| Formula | System | Theory | Remark | Result |
|---|---|---|---|---|
| N grain-boundary diffusion in fcc Ir along the Σ5 (310)[001] symmetric tilt boundary | - | GGA-PBEsol | the same calculation in r2SCAN missed its lab check | relative energy of substitutional N, referenced to the most stable N state there 1.01 eV; relative energy of interstitial N, referenced to the most stable N state there 0.00 eV |
| N diffusion along the coincidence interface of Ir(111) with O-terminated α-quartz SiO2(0001) | matched at 13:4 surface cells, rotated by 13.9°, SiO2 strained by -0.4% and -0.4% | RPBE | the same calculation in r2SCAN missed its lab check; an idealized interface | relative energy of substitutional N, referenced to the most stable N state there 0.72 eV |
| N migration along the Σ9 (221)[1-10] symmetrical tilt grain boundary in fcc Rh | - | RPBE | the same calculation in r2SCAN missed its lab check | relative energy of substitutional N, referenced to the most stable N state there 1.02 eV; relative energy of interstitial N, referenced to the most stable N state there 0.00 eV |